Simulation summary

Formula & Case & Theory & Remark & Electron-impact ionization rate coefficient (Maxwellian electrons, kT = 2 eV) [m³/s] & Electron-impact ionization rate coefficient (Maxwellian electrons, kT = 3 eV) [m³/s] & Electron-impact ionization rate coefficient (Maxwellian electrons, kT = 5 eV) [m³/s] & Electron-impact ionization rate coefficient (Maxwellian electrons, kT = 10 eV) [m³/s] \\
\hline
gaseous Co(PF3)3 & name: tris(trifluorophosphine)cobalt & binary-encounter-Bethe (BEB) theory on Hartree-Fock orbitals with an ωB97M-V threshold & not checked against measurements; Hartree-Fock's electronic state may differ from DFT's & 2.7e-16 & 1.7e-15 & 1.1e-14 & 7.2e-14 \\